DFT results

Q: What does HISS give for an O vacancy near the interface of SiO2 deposited on the polar faces of Al0.25Ga0.75N (5.6 Å into the amorphous SiO2 from interface 1, the metal face, (0001), of Al0.25Ga0.75N against SiO2, at a site bonded to 2 Si) (remark: one site in one model; not converged with the cell's size; the same calculation in HSE06 missed its lab check)?
A: The trap energy ET − EV for the +2/+1 transition, with respect to the Al0.25Ga0.75N valence band is 3.38 eV and the trap energy ET − EV for the +1/0 transition, with respect to the Al0.25Ga0.75N valence band is 3.34 eV.

Q: What does DFT-r2SCAN give for an O vacancy with added N near the interface of Al2O3 on Al0.25Ga0.75N(0001) (0.8 Å into the amorphous Al2O3 from interface 1, the Ga face, (0001), of Al0.25Ga0.75N against Al2O3) (remark: one site in one model; the glass itself may hold the carrier; the same calculation in HSE06 missed its lab check)?
A: The trap energy ET − EV for the +2/+1 transition, with respect to the Al0.25Ga0.75N valence band is 0.04 eV and the trap energy ET − EV for the +1/0 transition, with respect to the Al0.25Ga0.75N valence band is 0.61 eV.